Task: estimate the ωB97M-V/SMD//B3LYP-D4 result for the intermediate in the aqueous oxidation of the Si-H bond of Si(SiH3)(OH)2-H (a cluster model of silicon) by HO2⁻ (3 further explicit waters, etchant at 1 mol/L, multistep oxidation; at this point: adduct).
Answer: WBI of the Si–H bond to the leaving group 0.73, IAO-derived charge of the silicon center 1.27 e and intrinsic atomic orbital (IAO) charge of the departing hydrogen -0.31 e

Q: What does harmonic transition-state theory on optB88-vdW//rev-vdW-DF2 give for CHCHC dissociation into C2H2 and atomic C on the Al-terminated (001) surface of θ-CuAl2 (remark: the same calculation in rev-vdW-DF2 missed its lab check on barriers)?
A: The 200 °C forward rate constant, log10(k/s⁻¹) is 0.8, the 300 °C forward rate constant, log10(k/s⁻¹) is 2.8, the 400 °C forward rate constant, log10(k/s⁻¹) is 4.3 and the log10 of the reverse reaction rate per site in s⁻¹ at unit coverages and 300 °C is 6.9.

Task: estimate the scalar-relativistic LDA result for an isolated Ni⁰–Zn⁰ atom pair (lowest electronic state found, relative to the separate atoms) (remark: not checked against measurements).
Answer: interaction energy at a separation of 1.2 Å 32.13 eV, interaction energy at a separation of 1.3 Å 18.99 eV, interaction energy at a separation of 1.4 Å 10.90 eV, interaction energy at a separation of 1.5 Å 5.881 eV, interaction energy at a separation of 1.6 Å 2.785 eV and interaction energy at a separation of 1.8 Å -0.194 eV

Q: What does PBE0-D3(BJ) give for the gas-phase reaction AsH3 → AsH + H2 (remark: not checked against measurements)?
A: The enthalpy of reaction at 298 K is 170.8 kJ mol⁻¹ and the ΔrS(298 K, 1 bar) is 116 J/(mol K).

Task: estimate the transition-state theory with Eckart tunneling on PW6B95-D3(BJ)//ωB97X-D3(BJ) result for the gas-phase reaction MoO2Br2 + SiCl(OSiH3)3 → MoO(OSi(OSiH3)3)Br2Cl (second reactant: a molecular model of a chloride; surface modeled: silica) (remark: not checked against measurements; another of the model's groups binds in the highest saddle, which may lie too low).
Answer: log₁₀ of the second-order rate constant (cm³ molecule⁻¹ s⁻¹) in the infinite-pressure limit at 100 °C -26.8, log₁₀ of the second-order rate constant (cm³ molecule⁻¹ s⁻¹) in the infinite-pressure limit at 200 °C -24.9, log₁₀ of the second-order rate constant (cm³ molecule⁻¹ s⁻¹) in the infinite-pressure limit at 300 °C -23.7 and log₁₀ of the second-order rate constant (cm³ molecule⁻¹ s⁻¹) in the infinite-pressure limit at 400 °C -22.7

Task: estimate the r2SCAN+rVV10 result for polar orthorhombic (Pca21) HfO2 with Ca on 3.12% of the cation sites and compensating vacancies on 1.56% of the O sites ((001) film at 0% biaxial strain, one quasi-random Hf31CaO63 cell).
Answer: average Born effective charge of Ca 2.55 e, average Born effective charge of Hf 5.17 e and average Born effective charge of O -2.58 e

Q: What does r2SCAN+rVV10 give for zinc blende Al0.67Sc0.33N with Lu on 2.08% of the cation sites (stress-free, one quasi-random Al31Sc16LuN48 cell)?
A: The average effective coordination number of N is 3.8 and the mean bond length around N is 1.955 Å.

Q: What does ωB97M-V/SMD//B3LYP-D4 give for the first transition state in the aqueous cleavage of the Si-O bond of Si(OSiH3)2(OH)-OSiH3 (a cluster model of SiO2) by H2PO4⁻ (3 further explicit waters, etchant at 1 mol/L, associative path; at this point: Si-O forms)?
A: The WBI of the Si–O bond to the leaving group is 0.69, the IAO-derived charge of the silicon center is 1.87 e, the intrinsic atomic orbital (IAO) charge of the departing oxygen is -1.01 e and the Wiberg bond index (WBI) for the incipient Si–O bond is 0.26.

Q: What does HSE06 give for F on O's site next to a vacancy of O in HfZrO4 (Pc) (polar orthorhombic phase, Hf and Zr in alternate (001) planes, charge 0, spin 1/2, on the O site with 2 Hf and 1 Zr at a mean 2.11 Å and the O site with 2 Hf and 2 Zr at a mean 2.19 Å, about C1 symmetry, nucleus: F with 2 Hf at 2.19 to 2.28 Å, 1 Zr at 2.31 Å and 1 O at 2.50 Å, part of the defect, 5.12 Å from the atom with the most spin) (remark: in a test radical the isotropic part was over 25% off the all-electron value)?
A: The a_iso(¹⁹F) is 6.16 MHz and the anisotropic ¹⁹F hyperfine constant b (A∥ = a + 2b) is 2.40 MHz.

Q: What does PBE0-D3(BJ) give for the gas-phase reaction SiH3Ph → SiH3 + Ph?
A: The reactant Si-C distance to the leaving group is 1.867 Å, the Wiberg-Mayer bond order to the leaving group (total) is 0.92, the relaxed force constant of the breaking bond is 300 N/m, the Q_Bader(L), L = leaving ligand, reactant geometry is -0.71 e and the D_e to unrelaxed fragments is 419 kJ mol⁻¹.

Task: estimate the optB86b-vdW on r2SCAN geometries result for Cu on Si's site in Ti5Si3 (P63/mcm) (remark: not checked against measurements).
Answer: heat of solution of copper (references: bulk Cu and bulk Si) 2.13 eV

Task: estimate the ωB97M-V/SMD//B3LYP-D4 result for the aqueous oxidation of the Si-Si bond of SiH2(OH)-Si(SiH3)(GeH3)2 (a cluster model of SiGe) by peracetic acid (3 further explicit waters, etchant at 1 mol/L, multistep oxidation) (remark: this method missed its lab check).
Answer: ΔG‡ component at 25 °C from the electronic energy in vacuum 2.1 kJ mol⁻¹, continuum solvation correction ΔΔG_solv to the free-energy barrier at 25 °C 6.8 kJ mol⁻¹, zero-point component ΔE_ZPE of the Gibbs activation energy at 25 °C 7.4 kJ mol⁻¹, thermal enthalpy contribution to ΔG‡ at 25 °C -4.1 kJ mol⁻¹ and −TΔS contribution to ΔG‡ at 25 °C 67.2 kJ mol⁻¹

Q: What does r2SCAN+rVV10 give for a free-standing (010) film of 2 cation layers cut from polar orthorhombic (Pca21) HfO2 (polar axis c, with 2 × (O replaced by 2 F) on each face per 26 Å² cell) (remark: not checked against measurements; the film left that phase as it relaxed, and what it became depends on the search)?
A: The slab excess energy over the bulk crystal and isolated HF and H2O at 0 K, divided by the combined area of both faces is -1.448 J/m^2, the relative energy (references: monoclinic P21/c bulk, free HF and free H2O, 0 K) is -1144.9 meV per cation, the reaction energy relative to the bare film per O replaced by 2 F, consuming HF and releasing H2O (negative if favorable) is -2.990 eV and the absolute difference in E_vac between the top and bottom surfaces is 0.00 eV.

Q: What does LAK on r2SCAN geometries give for an O atom (bonded to 2 In and 1 Zn; to 3 In without the defect; 3.88 Å from the defect) at an O vacancy holding two H (charge +2; as one H on metal and a hydroxyl; the missing O was bonded to 1 In, 1 Ga and 2 Zn; nearest metals Zn at 1.7 Å, Ga at 2.0 Å, Zn at 2.1 Å, In at 3.0 Å and Ga at 3.4 Å) in amorphous In-Ga-Zn oxide (In:Ga:Zn = 3:1:2) (remark: such values missed their lab check; a learned potential made the glass; includes a lasting rearrangement of the glass)?
A: The nuclear quadrupole coupling constant C_Q of ¹⁷O is 4.07 MHz.

Q: What does transition-state theory on r2SCAN+rVV10 give for the reaction [C6H6N]* + HfCl4 → Cl* + [C6H6N]HfCl3* at a full inhibitor layer of aniline (bound by aniline + OH* → C6H6N* + H2O; 3.6 per nm²), less one molecule per cell, on wz-CoO(0001) with 5.7 bridging OH nm⁻², as a model of the native oxide on cobalt (1.40 nm² cell, gas at 10 Pa) (remark: not checked against measurements; no saddle was found; the product can fall back, so it assumes a further step that takes 1 s; the products lie above the transition state; with estimated vibrations)?
A: The log10 of the net turnover frequency in s⁻¹ at 150 °C, neglecting competing reactions is -6.6, the log10 of the net turnover frequency in s⁻¹ at 250 °C, neglecting competing reactions is -5.1 and the log10 of the net turnover frequency in s⁻¹ at 350 °C, neglecting competing reactions is -4.1.

Task: estimate the rev-vdW-DF2 result for CHC(O)CHC(C)O adsorbed on Rh(211).
Answer: shortest interfacial C–Rh bond, adsorbate C to surface Rh 1.98 Å, shortest interfacial O–Rh bond, adsorbate O to surface Rh 2.08 Å, length of the longest C-C bond within the adsorbed species 1.49 Å, max. C-O bond length (adsorbate) 1.31 Å and d_C–H of the adsorbed species 1.10 Å